According to HSE06, V2Mn4GeSi [P4/mmm] has a C33 of 460.4 GPa, a C44 of 98.88 GPa, a Hill-averaged Poisson ratio of 0.293, a speed of sound (longitudinal, polycrystalline) of 7.430 km/s, a S-wave velocity of the polycrystalline material of 4.017 km/s and a θD from elastic constants of 595.6 K.
At the r²SCAN level, CsCdIrCl6 [P312] shows a C33 of 22.86 GPa, a C44 of 6.66 GPa, a Hill-averaged Poisson ratio of 0.331, a speed of sound (longitudinal, polycrystalline) of 2.789 km/s, a S-wave velocity of the polycrystalline material of 1.403 km/s and a θD from elastic constants of 147.6 K.
According to PBEsol, YPdSi [P6_3/mmc] has a C33 of 93.28 GPa, a C44 of 58.41 GPa, a Hill-averaged Poisson ratio of 0.305, a speed of sound (longitudinal, polycrystalline) of 5.114 km/s, a S-wave velocity of the polycrystalline material of 2.710 km/s and a θD from elastic constants of 339.2 K.
According to r²SCAN, RbAgSiCl6 [P312] has a C33 of 16.16 GPa, a C44 of 7.40 GPa, a Hill-averaged Poisson ratio of 0.367, a speed of sound (longitudinal, polycrystalline) of 2.903 km/s, a S-wave velocity of the polycrystalline material of 1.329 km/s and a θD from elastic constants of 144.4 K.
At the LDA level, Ca2YTe3 [P-3m1] shows a C33 of 82.01 GPa, a C44 of 45.86 GPa, a Hill-averaged Poisson ratio of 0.249, a speed of sound (longitudinal, polycrystalline) of 4.261 km/s, a S-wave velocity of the polycrystalline material of 2.463 km/s and a θD from elastic constants of 265.1 K.
According to PBEsol, Fe2Al3 [I4/mmm] has a C33 of 223.1 GPa, a C44 of 142.2 GPa, a maximum local spin moment of 0.122 μB, a Hill-averaged Poisson ratio of 0.237, a speed of sound (longitudinal, polycrystalline) of 7.607 km/s and a S-wave velocity of the polycrystalline material of 4.466 km/s.
At the HSE06 level, TiNbGaC [P-6m2] shows a C33 of 296.1 GPa, a C44 of 133.7 GPa, a Hill-averaged Poisson ratio of 0.223, a speed of sound (longitudinal, polycrystalline) of 7.131 km/s, a S-wave velocity of the polycrystalline material of 4.258 km/s and a θD from elastic constants of 584.8 K.
At the PBEsol+D3 level, LiLa2AuO2S2 [P-4m2] shows a C33 of 99.17 GPa, a C44 of 25.25 GPa, a Hill-averaged Poisson ratio of 0.314, a speed of sound (longitudinal, polycrystalline) of 4.321 km/s, a S-wave velocity of the polycrystalline material of 2.251 km/s and a θD from elastic constants of 290.7 K.
According to PBEsol, Ti3Pt4 [I4/mmm] has a C33 of 320.2 GPa, a C44 of 87.94 GPa and a Hill-averaged Poisson ratio of 0.356.
According to r²SCAN, HgTa2O6 [P42/mnm] has a C33 of 327.4 GPa, a C44 of 46.76 GPa, a Hill-averaged Poisson ratio of 0.352, a speed of sound (longitudinal, polycrystalline) of 5.506 km/s, a S-wave velocity of the polycrystalline material of 2.634 km/s and a θD from elastic constants of 376.8 K.
According to r²SCAN, Cd2InSbO6 [R3] (at the lattice parameters of Mg2InSbO6) has a C33 of 294.8 GPa, a C44 of 86.13 GPa, a Hill-averaged Poisson ratio of 0.387, a speed of sound (longitudinal, polycrystalline) of 6.805 km/s, a S-wave velocity of the polycrystalline material of 2.922 km/s and a θD from elastic constants of 439.5 K.
According to PBEsol, LiCd2GaTe4 [I-42m] has a C33 of 45.41 GPa, a C44 of 19.27 GPa, a Hill-averaged Poisson ratio of 0.328, a speed of sound (longitudinal, polycrystalline) of 3.140 km/s, a S-wave velocity of the polycrystalline material of 1.589 km/s and a θD from elastic constants of 167.3 K.
According to r²SCAN, NbAuIn [P6_3/mmc] has a C33 of 232.0 GPa, a C44 of 56.75 GPa, a Hill-averaged Poisson ratio of 0.366, a speed of sound (longitudinal, polycrystalline) of 4.196 km/s, a S-wave velocity of the polycrystalline material of 1.927 km/s and a θD from elastic constants of 243.3 K.
According to HSE06, Ba5As2OTe [P4/mmm] has a C33 of 62.27 GPa, a C44 of 16.74 GPa, a Hill-averaged Poisson ratio of 0.255, a speed of sound (longitudinal, polycrystalline) of 3.589 km/s, a S-wave velocity of the polycrystalline material of 2.060 km/s and a θD from elastic constants of 206.2 K.
At the r²SCAN level, RuNi2Cu2Al5 [P4mm] shows a C33 of 265.3 GPa, a C44 of 115.7 GPa, a Hill-averaged Poisson ratio of 0.264, a speed of sound (longitudinal, polycrystalline) of 6.731 km/s, a S-wave velocity of the polycrystalline material of 3.813 km/s and a θD from elastic constants of 543.2 K.
According to r²SCAN, YSc2GaC [P4/mmm] has a C33 of 225.8 GPa, a C44 of 71.09 GPa, a Hill-averaged Poisson ratio of 0.170, a speed of sound (longitudinal, polycrystalline) of 6.863 km/s, a S-wave velocity of the polycrystalline material of 4.326 km/s and a θD from elastic constants of 526.4 K.
At the PBEsol level, Mo3AlC2 MAX phase (at the lattice parameters of Mo3GaC2) shows a C33 of 387.4 GPa, a C44 of 133.4 GPa, a Hill-averaged Poisson ratio of 0.290, a speed of sound (longitudinal, polycrystalline) of 7.162 km/s, a S-wave velocity of the polycrystalline material of 3.893 km/s and a θD from elastic constants of 562.4 K.
According to PBEsol, Sc2CrCo3 [R-3m] has a C33 of 313.8 GPa, a C44 of 48.70 GPa, a Hill-averaged Poisson ratio of 0.316, a speed of sound (longitudinal, polycrystalline) of 6.397 km/s, a S-wave velocity of the polycrystalline material of 3.316 km/s and a θD from elastic constants of 468.4 K.
At the r²SCAN level, SrHfTeO6 [P312] shows a C33 of 99.20 GPa, a C44 of 40.97 GPa, a Hill-averaged Poisson ratio of 0.294, a speed of sound (longitudinal, polycrystalline) of 5.130 km/s, a S-wave velocity of the polycrystalline material of 2.769 km/s and a θD from elastic constants of 375.6 K.
According to HSE06, CsRb3Gd4Te8 [R-3m] has a C33 of 48.43 GPa, a C44 of 17.68 GPa, a maximum local spin moment of 7.070 μB, a Hill-averaged Poisson ratio of 0.250, a speed of sound (longitudinal, polycrystalline) of 3.037 km/s and a S-wave velocity of the polycrystalline material of 1.754 km/s.
According to HISS, Sc2AgGa2 [P4/mbm] has a C33 of 138.3 GPa, a C44 of 77.52 GPa, a Hill-averaged Poisson ratio of 0.217, a speed of sound (longitudinal, polycrystalline) of 5.395 km/s, a S-wave velocity of the polycrystalline material of 3.243 km/s and a θD from elastic constants of 400.3 K.
According to r²SCAN, BaScTe2F [P4/mmm] has a C33 of 128.6 GPa, a C44 of 26.60 GPa, a Hill-averaged Poisson ratio of 0.246, a speed of sound (longitudinal, polycrystalline) of 4.278 km/s, a S-wave velocity of the polycrystalline material of 2.483 km/s and a θD from elastic constants of 268.6 K.
According to r²SCAN, HfPd8 [I4/mmm] has a C33 of 227.4 GPa, a C44 of 90.65 GPa, a Hill-averaged Poisson ratio of 0.352, a speed of sound (longitudinal, polycrystalline) of 4.631 km/s, a S-wave velocity of the polycrystalline material of 2.211 km/s and a θD from elastic constants of 298.0 K.
According to PBEsol, Sr2CoH5 [I4mm] (at the lattice parameters of Sr2IrH5) has a C33 of 78.41 GPa, a C44 of 20.39 GPa, a Hill-averaged Poisson ratio of 0.189, a speed of sound (longitudinal, polycrystalline) of 4.269 km/s, a S-wave velocity of the polycrystalline material of 2.645 km/s and a θD from elastic constants of 364.5 K.
At the LDA level, Ti2PSn [P6_3/mmc] shows a C33 of 188.6 GPa, a C44 of 109.5 GPa, a Hill-averaged Poisson ratio of 0.302, a speed of sound (longitudinal, polycrystalline) of 5.769 km/s, a S-wave velocity of the polycrystalline material of 3.071 km/s and a θD from elastic constants of 397.0 K.
At the r²SCAN level, LuPd4 [I4/m] shows a C33 of 189.3 GPa, a C44 of 63.44 GPa, a Hill-averaged Poisson ratio of 0.359, a speed of sound (longitudinal, polycrystalline) of 4.186 km/s, a S-wave velocity of the polycrystalline material of 1.962 km/s and a θD from elastic constants of 258.6 K.
According to PBEsol, LaScO [P4/nmm] has a C33 of 82.48 GPa, a C44 of 11.79 GPa, a Hill-averaged Poisson ratio of 0.329, a speed of sound (longitudinal, polycrystalline) of 4.210 km/s, a S-wave velocity of the polycrystalline material of 2.126 km/s and a θD from elastic constants of 244.2 K.
According to PBEsol, Co2Al2Si [P-3m1] has a C33 of 311.6 GPa, a C44 of 113.9 GPa, a Hill-averaged Poisson ratio of 0.257, a speed of sound (longitudinal, polycrystalline) of 7.636 km/s, a S-wave velocity of the polycrystalline material of 4.370 km/s and a θD from elastic constants of 620.5 K.
At the r²SCAN level, NbNiAs [P-62m] shows a C33 of 237.8 GPa, a C44 of 88.26 GPa, a Hill-averaged Poisson ratio of 0.344, a speed of sound (longitudinal, polycrystalline) of 5.719 km/s, a S-wave velocity of the polycrystalline material of 2.792 km/s and a θD from elastic constants of 385.8 K.
At the rev-vdW-DF2 level, Sn2TeSe6 [P-31m] (at the lattice parameters of Sn2TeS6) shows a C33 of 66.96 GPa, a C44 of 19.76 GPa and a Hill-averaged Poisson ratio of 0.329.
At the r²SCAN level, Mg2Zn2Se3Te [P3m1] shows a C33 of 101.4 GPa, a C44 of 16.25 GPa, a Hill-averaged Poisson ratio of 0.325, a speed of sound (longitudinal, polycrystalline) of 4.252 km/s, a S-wave velocity of the polycrystalline material of 2.164 km/s and a θD from elastic constants of 243.6 K.
According to HSE06, NiVSb2 [P6_3/mmc] has a C33 of 205.5 GPa, a C44 of 96.18 GPa, a Hill-averaged Poisson ratio of 0.291, a speed of sound (longitudinal, polycrystalline) of 5.061 km/s, a S-wave velocity of the polycrystalline material of 2.746 km/s and a θD from elastic constants of 348.7 K.